DFT results

Task: estimate the DFT (PBE) result for the (0001) surface of scandium indium oxide (ScInO3) [R-3] (19.4 Å film).
Answer: electron affinity 3.25 eV

Q: What does DFT (PBEsol) give for the CoNiGeSi(010) surface [Pmc21] (11.8 Å film) (remark: doubtful: it includes the strain energy of another functional's geometry)?
A: The surface energy is 2.16 J/m².

Task: estimate the DFT (PBEsol) result for a sheet of C.
Answer: work function 4.31 eV

Q: What does rev-vdW-DF2 give for the InBNSb(11-20) surface [P3m1] (7.2 Å film)?
A: The calculated smallest direct gap is 0.336 eV.

Q: What does DFT (PBE) give for a film with its surfaces parallel to the (110) planes of intermetallic GaCo (about 12 Å thick)?
A: The calculated band gap is 0.00 eV.

Task: estimate the DFT-LDA result for a sheet of HfSeTe [Cm] (2 layers).
Answer: density of states within about 0.2 eV of the Fermi level 0.194 states/eV per atom

Task: estimate the DFT (PBEsol) result for the Ge2SiC(11-20) surface [P3m1] (7.1 Å film).
Answer: electron affinity 4.31 eV

Task: estimate the hybrid DFT (HSE06) result for neutral H at an interstitial site in lanthanum titanium bismuth oxide (La2TiBiO6) [R3] (30-atom cell).
Answer: calculated gap between filled and empty levels 1.612 eV

Task: estimate the PET-OMat-S (machine-learned potential) result for ordered InP0.25Sb0.75 [Pmm2].
Answer: bulk modulus 40 GPa

Q: What does DFT (PBEsol) give for neutral Bi on the Sb site in Li6SbBi [R-3m] (under -0.5% of biaxial strain in the (0001) plane ({111} on the underlying cubic axes), 32-atom cell)?
A: The mean outward shift of the defect site's first shell of neighbours is 0.027 Å and the largest shift of a host atom is 0.028 Å.

Task: estimate the hybrid DFT (HSE06) result for BiSbTe3 [R3m].
Answer: calculated band gap 0.32 eV

Task: estimate the DFT (PBE) result for the ordered Ga0.4Al0.6(010) surface [C2/m] (8.8 Å film).
Answer: work function 3.92 eV

Task: estimate the DFT-LDA result for ordered KMg0.5Zn0.5F3 [Fm-3m] (remark: doubtful).
Answer: hole mass (harmonic mean over directions) 4.831 m_e

Task: estimate the vdW-DF-C09 result for the intermetallic BaTl2(10-10) surface [P63/mmc] (9.1 Å film).
Answer: density of states within about 0.2 eV of the Fermi level 1.043 states/eV per atom

Q: What does PET-OMat-S+D3(BJ) (machine-learned potential) give for the neutral In self-interstitial in indium gallium phosphide (In5GaP6) [P3m1] (36-atom cell, from the pure elements)?
A: The formation energy is 2.23 eV.

Q: What does DFT (PBE) give for the (001) surface of rock-salt ScP [Fm-3m] (8.0 Å film)?
A: The work function is 4.17 eV.

Q: What does DFT (r2SCAN) give for Pb2SSe [R-3m]?
A: The lattice constant a is 4.297 Å, the lattice constant c is 21.05 Å, the density is 7.779 g/cm³, the mean distance to the nearest neighbour is 3.020 Å and the shortest distance between two atoms is 3.001 Å.

Task: estimate the DFT (PBEsol) result for a neutral Al-site vacancy in ordered Ga0.5Al0.5P [P-4m2] (32-atom cell) (remark: doubtful: the moment doesn't fit the electron count, so bands are partly filled on this k-mesh).
Answer: net spin moment of the cell 1.889 μB and largest spin moment on one atom 0.160 μB

Q: What does HSEsol give for a sheet of In6Te5S (remark: doubtful)?
A: The ionization potential is 6.11 eV.

Task: estimate the WC result for the (10-10) surface of wurtzite MgTe [P63mc] (12.0 Å film) (remark: doubtful: it includes the strain energy of another functional's geometry).
Answer: surface energy 0.32 J/m²

Q: What does rSCAN give for a substitutional N impurity at the O site (3-fold site) in strontium copper oxide (SrCu2O3) [Cmmm] (16.7% N) (remark: doubtful)?
A: The density of states within about 0.4 eV of the Fermi level is 0.313 states/eV per atom.

Q: What does DFT (PBE) give for a neutral Ag-on-Cu antisite in Mo2Ag2Cu [I4mm] (25-atom cell)?
A: The mean outward shift of the defect site's first shell of neighbours is 0.057 Å and the largest shift of a host atom is 0.070 Å.

Task: estimate the DFT (r2SCAN) result for the (11-20) surface of NaYbS2 [R-3m] (3.9 Å film) (remark: 4f levels left out).
Answer: electron affinity 2.37 eV

Q: What does DFT (PBEsol) give for ordered Ga0.25Al0.75Sb [R3m]?
A: The calculated smallest direct gap is 0.556 eV.

Task: estimate the r2SCAN+D3(BJ) result for the Ga-I(010) surface (11.5 Å film) (remark: doubtful: it includes the strain energy of another functional's geometry).
Answer: surface energy 1.29 J/m²
Measurements on Ga (Cmce) find a mean surface energy of 0.77 J/m² (293 K).

Task: estimate the SevenNet-l3i5 (machine-learned potential) result for a neutral Ti-on-Mo antisite (site 1 of 3) in TiMo7N8 [P3m1] (32-atom cell, from the pure elements).
Answer: formation energy -2.49 eV

Task: estimate the PET-OMat-S (machine-learned potential) result for intermetallic TiV2Fe3 [P-3m1].
Answer: transverse speed of sound in a polycrystal 2.856 km/s and elastic Debye temperature 415.6 K

Q: What does DFT (PBE) give for a substitutional Ga impurity at the Sn site in SnSi2O6 [C2] (1 in 4)?
A: The net spin moment of the cell is 1 μB and the largest spin moment on one atom is 0.132 μB.

Q: What does optB86b-vdW give for a sheet of BiSbSeTe2 [R3m] (2 layers) (remark: doubtful)?
A: The electron affinity is 4.59 eV.

Task: estimate the PBE+D3(BJ) result for neutral H at an interstitial site in ordered Sn0.75Ge0.25S0.5Se1.5 [P-3m1] (36-atom cell).
Answer: largest shift of a host atom 0.223 Å

Task: estimate the PET-OMat-S (machine-learned potential) result for intermetallic Mo4W2CoIr [Pm].
Answer: volume 15.2 Å³ per atom

Q: What does DFT (PBE) give for a free-standing 2D crystal of bismuth telluride (Bi2Te3)?
A: The mean distance to the nearest neighbour is 3.003 Å, the height between the outermost atoms is 6.582 Å, the lattice constant a is 4.414 Å, the lattice constant b is 11.08 Å and the mean distance from Bi to its 3 nearest neighbours is 3.041 Å.